{"compound": "Rh3PtSi2", "space_group": "Pmc21", "method": "DFT-r2SCAN", "D(E_F) with spin-orbit interaction [per eV per atom]": 0.58, "cohesive energy including spin-orbit coupling [eV/atom]": 5.75}
{"compound": "InLa3NiS7", "space_group": "P6_3", "method": "DFT-r2SCAN", "m_e* (DOS) [m_e]": 8.6, "N_c at room temperature [cm^-3]": 6.3e+20, "energy separation to the next conduction band of the same spin [eV]": 0.00, "effective mass of a hole (m*_h) [m_e]": 3.4, "density-of-states mass m_d* for holes [m_e]": 10, "hole effective density of states (Nv) at room temperature [cm^-3]": 7.9e+20}